Simulation summary

According to rev-vdW-DF2, BrF$_3$ [Cmc2$_1$] has a conduction-band effective mass of 1.45 m_0.

According to DFT-r2SCAN, GeMgO$_6$Sc$_2$ [P2$_1$/c] (at 5 GPa) has a static relative permittivity of 18.9.

According to DFT-PBE, AlNi$_6$Ru [P4/mmm] has a DOS within ~0.2 eV of E$_F$ of 1.081 states/eV per atom, a spin polarisation of the electronic states near the Fermi level of -19.62 % and a maximum atom-resolved spin moment of 1.300 μ_B.

At the DFT-r2SCAN level, CoNiAl [F-43m] (on the lattice of CoCuAl) shows a DOS within ~0.2 eV of E$_F$ of 1.419 states/eV per atom, a ⟨v$_F$⟩ of 2.134 10⁵ m/s, a spin polarisation of the electronic states near the Fermi level of -72.13 % and a maximum atom-resolved spin moment of 1.878 μ_B.

According to PET-OMat-S (machine-learned potential), 33R-CSi [R3m] (+3% uniaxial strain along [11-20]) has an energy relative to the unstrained structure of 12.60 meV per atom and an applied uniaxial stress (σ > 0 for tension) of 12.48 GPa.

At the DFT-PBE level, Ni$_2$O$_4$Zn [Fd$\bar{3}$m] (spins ferromagnetic) shows a calculated electronic band gap of 0.00 eV.

According to DFT-r2SCAN, N$_5$Sc$_4$Y [Immm] has a unit-cell edge length a of 3.241 Å, a unit-cell edge length b of 4.607 Å, a unit-cell parameter c of 16.25 Å, a ρ of 4.637 g cm⁻³, a mean nearest-neighbour (NN) spacing of 2.256 Å and a shortest bond length from N to its first coordination sphere of 2.237 Å.

At the MACE-MPA-0 (machine-learned potential) level, Co$_6$FeMn [P4/mmm] (-1.6% uniaxial strain along [110]) shows an atomic volume of 11.2 Å3/atom.